formula, system, method, remark, "Ru 3d5/2 binding energy (referenced to the Fermi level, calibrated to one measured line) [eV]", ΔEB(Ru 3d5/2) relative to the substrate line [eV]
bare Ru(0001) slab, "surface Ru atom (bonded to 9 Ru, and to O of the adsorbate; level with the adsorbate-free surface's top heavy atom; one of 2 alike) beside reacted Cr(CO)6 (split into C4CrO4 (on Ru) and 2 × CO (on Ru)), areal coverage of 0.99 per square nanometer", RPBE ΔSCF on r2SCAN+rVV10 geometries, "its lab check passed, but had no case like this; other products may be lower", 279.78, -0.21